{"compound": "Ru₂FeAl", "space_group": "R3̄m", "system": "Au_Ru, substituted fraction x = 1/16", "method": "PET-OMat-S (machine-learned potential)", "substitutional energy [eV]": 0.40}
{"compound": "ZrPt2S2Se4", "space_group": "Cm", "system": "sheet, 1 layer", "method": "sX-LDA", "remark": "doubtful", "valence band maximum below the vacuum level [eV]": 6.11}
{"compound": "ZrNb₂Te₆", "space_group": "C2/m", "system": "sheet, 1 monolayer", "method": "HSEsol", "WF [eV]": 4.90}
{"compound": "Bi2Se3", "space_group": "R-3c", "system": "neutral Se interstitial, 30-atom cell, Se-rich", "method": "SevenNet-l3i5 (machine-learned potential)", "formation enthalpy [eV]": 0.36}
{"compound": "Sr₂CoMoO₆", "space_group": "I4/m", "method": "MS-PBEl", "net magnetic moment μ [μB per atom]": 0.10}
{"compound": "Ba₂SrPd", "space_group": "Immm", "system": "Cd_Pd, x_Cd = 20%", "method": "rMGGAC", "mean density of states in a window of roughly ±0.4 eV centred on EF [states/eV per atom]": 0.932}
{"compound": "ScPt₅P", "space_group": "P4/mmm", "system": "neutral Pt_Sc, 28-atom supercell, elemental reference states", "method": "PET-MAD-S 1.6 (machine-learned potential)", "formation enthalpy [eV]": 4.98}
{"compound": "AlB2-type ScB2", "space_group": "P6/mmm", "system": "Na substituting for Sc, 1 in 8", "method": "DFT-r2SCAN", "lattice parameter a [Å]": 3.137, "unit-cell edge length c [Å]": 3.565, "mean dopant–neighbour distance over the 12 closest atoms [Å]": 2.580, "atomic volume change ΔΩ/Ω0 [%]": 0.743}
{"compound": "Ru₃Ni(112̄0) surface", "space_group": "P6̄m2", "system": "6.7 Å slab", "method": "optB86b-vdW", "remark": "doubtful: it includes the strain energy of another functional's geometry", "specific surface energy [J/m²]": 3.44}
{"compound": "ReSeTe", "space_group": "F4̄3m", "method": "MACE-MPA-0 (machine-learned potential)", "bulk elastic modulus [GPa]": 80}
{"compound": "In3Ga4PAs6", "space_group": "Cm", "system": "Ge substituting for As (site 5 of 6), 8.33% Ge", "method": "DFT-r2SCAN", "remark": "doubtful: the k-mesh, or the interpolation on it, may be too coarse", "mean dopant–neighbour distance over the 4 closest atoms [Å]": 2.545}
{"compound": "NbTi₃O₈", "space_group": "C2/m", "system": "Hf_Ti (site 1 of 2), substituted fraction x = 1/12", "method": "r2SCAN+D3(BJ)-ATM", "mean density of states in a window of roughly ±0.4 eV centred on EF [states/eV per atom]": 0.474}
{"compound": "Au₄ZnHgGe₂S₈", "space_group": "Pm", "method": "PET-OMAD-S (machine-learned potential)", "cell volume per atom [Å³ per atom]": 21.4}
{"compound": "UMoN₄", "space_group": "P4/mmm", "method": "SevenNet-0 (machine-learned potential)", "highest phonon frequency at q = 0 for the cell used in the calculation [cm^-1]": 680.4}
{"compound": "W₃Mo₃Ni₂", "space_group": "P4mm", "method": "DFT-r2SCAN", "mean density of states in a window of roughly ±0.4 eV centred on EF [states/eV per atom]": 0.825}
{"compound": "Y3Ru2Ni", "space_group": "P4/mmm", "method": "DFT-PBEsol", "cell volume per atom [Å³ per atom]": 18.8}